Computed values

low-density a-InGaZnO4 (ρ = 5.53 g/cm³), O atom (bonded to 3 In at 2.05 to 2.13 Å), pristine structure from quench run 3
functional: LAK on r²SCAN geometries
remark: such values missed their lab check; a learned potential made the glass
NQCC C_Q for ¹⁷O: 2.86 MHz